ordered Ga0.875Al0.125As in #216, phosphorus at the aluminum position (P_Al), an ordered alloy
functional: hybrid DFT (HSE06)
highest stable defect charge state: 2 e
lowest stable charge state: 0.00 e